{"compound": "hexagonal SrCaPt₆Ga₄", "space_group": "P6/mmm", "method": "HSE", "theoretical band-gap energy [eV]": 0.00}